bare SnO2 rutile (110), etch step HCl(g) → Cl (on 1 Sn) + H (on 1 O) (HCl splitting its H-Cl bond, starting over Sn and O), supercell cross-section 1.29 nm²
functional: r²SCAN+rVV10
remark: sensitive to the slab's thickness; charges from the smooth valence density
total Bader charge of the atoms that came from the gas (with the products adsorbed): 0.08 e